Q: What does DFT-r2SCAN give for Co6WNb (Pmm2, No. 25)?
A: The density of states within about 0.4 eV of the Fermi energy is 0.823 states/eV per atom, the spin polarization near the Fermi level is -42.36 % and the maximum site-projected spin moment is 1.340 μ_B.